BaLaNi2As2 (space group P-3m1) by DFT (LDA) => density of states within about 0.2 eV of the Fermi energy 0.442 states/eV per atom
HfZrMo2N4 (space group P2/m) by DFT-HSE06 => density of states within about 0.2 eV of the Fermi energy 0.210 states/eV per atom